| Formula | Symmetry | Functional | Remark | Result |
|---|---|---|---|---|
| dibarium nitride | P3̄m1 | r²SCAN+rVV10 | - | resistivity times mean free path along worst axis 111 ×10⁻¹⁶ Ω m² |
| La₄RuCl₅ | C2/m | r²SCAN+rVV10 | - | states at the Fermi level 0.21 per eV per atom |
| TbPaSe₄ | C2/m | r²SCAN+rVV10 | - | nearest neighbours (Pa–Se) 2.73 Å; nearest neighbours (Tb–Se) 2.86 Å |
| ZrTi₂H₄ | Fd3̄m | r²SCAN | - | colour CIELAB (L*) 82; colour CIELAB (a*) 3; colour CIELAB (b*) 15; colour CIELAB (C*) 15 |
| Ti₉Zn₂Ga | P4/mmm | r²SCAN | - | quadrupole coupling size (Ga) 2.29 MHz; highest NQR line (Ga) 1.15 MHz |
| Sr₂Rh₃Sn | R3̄m | r²SCAN | - | resistivity times mean free path along worst axis 19.5 ×10⁻¹⁶ Ω m² |
| Ca4PdN | C2/c | r²SCAN | - | volume 25 Å³/atom |
| KGdCoO3 | Cmcm | r²SCAN | - | Curie Weiss temperature -131 K |
| Ba₂V₂Te₂O₁₁ | P2₁/m | r²SCAN | - | hole mass (along b) 2.8 m_e; hole mass (at 11° from a) 9.7 m_e; hole mass (at 11° from the normal to the ab plane) 32 m_e |
| scandium bromide | C2/m | r²SCAN+rVV10 shifted to the HSE06 gap | - | refractive index at long wavelengths 1.98; electronic permittivity 3.94; refractive index at 589 nm 2.05; birefringence at long wavelengths 0.047; birefringence at 589 nm 0.058; Abbe number 19 |
| La₅ScZn₆ | Immm | r²SCAN | - | resistivity times mean free path along worst axis 20.9 ×10⁻¹⁶ Ω m² |
| LaZrSb | I4/mmm | r²SCAN+rVV10 | - | field gradient Vzz (La) -2.09 ×10²¹ V/m²; field gradient's asymmetry (La) 0.00; quadrupole coupling size (La) 10.4 MHz; highest NQR line (La) 2.23 MHz; field gradient Vzz (Zr) 1.05 ×10²¹ V/m²; field gradient's asymmetry (Zr) 0.91 |
| Pr₂CoTiO₆ | P2₁/c | r²SCAN+U | 4f levels left out; 4f moments left out | gap slope with pressure -14.0 meV/GPa; theoretical gap slope with log volume 2.38 eV; theoretical least direct gap slope with log volume 2.63 eV; log moment slope with log volume 0.02; hydrostatic bulk modulus 170 GPa |
| La₄Sb₂PS | P2/m | r²SCAN+rVV10 | - | resistivity times mean free path along worst axis 33.0 ×10⁻¹⁶ Ω m² |
| m-MgB₁₂C₂ | - | r²SCAN | - | shear modulus 205 GPa; Young's modulus 477 GPa; Poisson ratio 0.16; density 2.67 g/cm³; hydrostatic bulk modulus 236 GPa; universal anisotropy index 0.31 |
| AgHg₂Br₆ | C2/c | r²SCAN+rVV10 | - | nearest neighbours (Hg–Br) 2.47 Å; nearest neighbours (Ag–Br) 2.57 Å |